[r2SCAN+U] lanthanum chromate(V) (space group No. 88): computed least direct gap = 0.42 eV
[DFT-r2SCAN] Tc2NiRu (space group Cmcm), (110) surface, no spin: surface energy = 2.83 J/m2
[DFT-r2SCAN] Lu3InO6 (space group Ia-3): density = 8.90 g/cm³, energy above competing phases = 19 meV/atom, cohesive energy = 6.58 eV/atom
[DFT-r2SCAN] intermetallic BaIrIn4 (space group No. 51): bulk modulus = 55 GPa
[DFT-r2SCAN] ZnNa2SiSe4 (space group No. 121): mean surface energy of the equilibrium shape = 0.26 J/m², share of the equilibrium shape on its main form of face = 53 %, flatness of the equilibrium shape = 1, elongation of the equilibrium shape = 2.74, sphericity of the equilibrium shape = 0.83, formation energy of a 5 nm particle = -0.886 eV per atom
[r2SCAN+rVV10] 4H-indium arsenide: shear modulus = 28 GPa, Young's modulus = 74 GPa; vs experimental value: InAs (F-43m): shear modulus 28 GPa, Young's modulus 74 GPa
[DFT-r2SCAN] Y3Si2 (space group Cmmm), element: Si: surface energy of the lowest termination of the easiest face = 0.85 J/m², work function of the lowest termination of the easiest face = 2.31 eV, share of Si in the easiest face as seen from above = 47 %
[DFT-r2SCAN] ordered Hf0.5Zr1.5Fe3Al (space group No. 160): bulk modulus = 132 GPa
[DFT-r2SCAN] ordered Mg0.5Zn0.5Te0.75Se0.25 (space group No. 115): volume = 29.2 Å³/atom
[r2SCAN+rVV10] K2In2Te3 (space group Fmm2): computed least direct gap = 0.78 eV
[DFT-r2SCAN] RbHf7N8 (space group P-6m2): formation energy = -1.75 eV/atom
[DFT-r2SCAN] B33 NiZr (space group No. 63): shear modulus = 39 GPa, Young's modulus = 108 GPa
[DFT-r2SCAN] intermetallic Ta4Co3Au2 (space group No. 139), (107) slab: work function = 4.67 eV
[DFT-r2SCAN] lithium magnesium telluride Li6MgTe4 (space group No. 115): formation energy = -1.16 eV/atom
[DFT-r2SCAN] magnesium platinum silicide MgPtSi (space group No. 189): volume = 15.9 Å³/atom
[DFT-r2SCAN] CuLiSi2B12 (space group No. 2), (100) slab: surface energy = 1.96 J/m2